First-principles data

Compound  System  Functional  Remark  Dopant-induced mean bond-vector change of cation layer 1 (layers counted from the polarization's positive face) [angstrom]  Dopant-induced mean bond-vector change of cation layer 2 (layers counted from the polarization's positive face) [angstrom]  Dopant-induced mean bond-vector change of cation layer 3 (layers counted from the polarization's positive face) [angstrom]  Dopant-induced mean bond-vector change of cation layer 4 (layers counted from the polarization's positive face) [angstrom]  Dopant-induced mean bond-vector change of cation layer 5 (layers counted from the polarization's positive face) [angstrom]  Dopant-induced mean bond-vector change of cation layer 6 (layers counted from the polarization's positive face) [angstrom]
substrate-free Hf0.5Zr0.5O2 film with a thickness of 6 cation layers, cut parallel to the (111) plane of the polar Pca21 crystal  P along c, Hf and Zr in alternate planes, 1×2 periodicity, 2 OH⁻ on the positive polar surface and 2 H⁺ on the negative polar surface, doping 2 La_Hf and 1 V_O per 91 Å², dopant sites in the central layers  r²SCAN+rVV10  not checked against measurements  0.03  0.06  0.21  0.23  0.06  0.02